Computed values

Ba2ScTiO6 (Fm-3m) / HSE06 / density of states within about 0.4 eV of the Fermi level: 0.314 states/eV per atom / spin polarisation near the Fermi level: -94.12 % / largest spin moment on one atom: 0.198 μB
C4HfNbTa2 (No. 160) / r2SCAN-L / density of states within about 0.4 eV of the Fermi level: 0.306 states/eV per atom
Ca2O5W (No. 5), scandium-on-calcium substitution (Sc_{Ca}), 1 out of 8 / r2SCAN+D3(BJ)-ATM (remark: doubtful: it includes the strain energy of another functional's geometry) / substitution energy: 0.00 eV
LiSe2Tl (No. 122), (110) surface plane, thickness t = 8.4 Å / PBEsol / ionization energy: 5.91 eV
C4Hf2NbW (No. 12), (010) surface plane, thickness t = 6.3 Å / r2SCAN / mean distance to the nearest neighbour: 2.092 Å / distance between the film's outermost nuclei: 4.747 Å / shortest distance between two atoms: 2.005 Å
Al2MgPd5 (No. 69) / SG4 / volume: 14.5 Å³/atom
CaHPZn (No. 166) / PBEsol / mean electron mass: 0.42 m_e
AlIn3N3P (No. 8), (010) surface plane, thickness t = 10.7 Å / LAK (remark: doubtful: it includes the strain energy of another functional's geometry) / surface energy: 1.15 J/m2
Ga3NiSr (No. 107), silicon-on-gallium substitution (Si_{Ga}) (6-fold site), doped with 6.67% silicon / r2SCAN / density of states within about 0.4 eV of the Fermi level: 0.459 states/eV per atom
CaCo2Sn2 (I4/mmm), (101) surface, 3.9 Å film / PBEsol+SOC / density of states within about 0.2 eV of the Fermi level: 1.104 states/eV per atom / largest spin moment on one atom: 1.181 μB / largest orbital moment on one atom, in size: 0.099 μB
Pd3S (No. 63), phosphorus-on-sulfur substitution (P_{S}), 1 out of 8 / HSE06 / substitution energy: -0.56 eV
Zr2O2TeS (Cm) / r2SCAN+D3(BJ) / mean distance from Te to its 16 nearest neighbours: 3.281 Å / mean distance from S to its 16 nearest neighbours: 3.246 Å
Cr8N (P42/mnm), neutral N-on-Cr antisite (8-fold site), 36-atom cell / SCAN+rVV10 (remark: doubtful) / spin polarisation near the Fermi level: -5.03 % / net spin moment of the cell: 3.295 μB / largest spin moment on one atom: 2.225 μB
CsPbBr3 (Cmcm), (100) surface, 6.7 Å film / PBEsol / electron affinity: 2.81 eV
Cd2OSe (No. 62) / HSE06 / calculated widest gap near the Fermi level: 0.482 eV / calculated gap between filled and empty levels: 0.482 eV
B2Cu2S3Se (No. 5), arsenic-on-sulfur substitution (As_{S}) (site 2 of 2), 1 out of 12 / r2SCAN+rVV10 / net spin moment of the cell: 1 μB / largest spin moment on one atom: 0.144 μB
Sr2CuF6 (Cmce), Al substituting for Cu, 1 in 4 / DD-RSH-CAM / calculated gap between filled and empty levels: 7.021 eV / net spin moment of the cell: 2 μB / largest spin moment on one atom: 0.921 μB
BaIn2Te4 (No. 97), (100) surface plane, thickness t = 16.9 Å / HISS / calculated smallest direct gap: 2.120 eV
Pd2S3Se (No. 7) / r2SCAN+rVV10 (remark: doubtful: the gap is so narrow that the bands may be crossed or inverted) / calculated band gap: 0.09 eV
As2K5Rb (No. 156), (11-20) surface plane, thickness t = 8.7 Å / HSEsol (remark: doubtful: it includes the strain energy of another functional's geometry) / surface energy: 0.27 J/m2
GaH2K (No. 63), (001) surface plane, thickness t = 4.5 Å / HSE06 / calculated band gap: 1.93 eV
Ca4MgAg3 (P4/mmm), neutral O interstitial, 32-atom cell / HSE06 / density of states within about 0.4 eV of the Fermi level: 0.585 states/eV per atom
In3Ir2Sc3 (No. 189), neutral scandium-site vacancy (V_{Sc}), simulation box of 24 atoms / SCAN / density of states within about 0.4 eV of the Fermi level: 0.648 states/eV per atom
GaAlBAs3 (Imm2) / LDA (remark: doubtful) / mean electron mass: 0.34 m_e